formula  symmetry  system  functional  result
La2YO3  P-3m1  -2.4% biaxial strain in the (0001) plane  GGA-PBEsol  electronic DOS in a window of about ±0.2 eV centered on the Fermi energy 0.450 states/eV per atom; total energy per atom referenced to zero strain 10.44 meV per atom; direction-averaged in-plane stress σip (positive for tension) -4.578 GPa
TaGeSi  I4mm  -  HSE06 hybrid DFT  electronic DOS in a window of about ±0.2 eV centered on the Fermi energy 0.223 states/eV per atom; mean Fermi velocity ⟨vF⟩ 9.507 10⁵ m/s
β-W-type Nb3In  -  under 6 GPa  r2SCAN meta-GGA  electronic DOS in a window of about ±0.2 eV centered on the Fermi energy 1.419 states/eV per atom
ZrTi3O2S2  P3m1  using the ZrTi3C2S2 cell parameters  HSE12s  electronic DOS in a window of about ±0.2 eV centered on the Fermi energy 0.550 states/eV per atom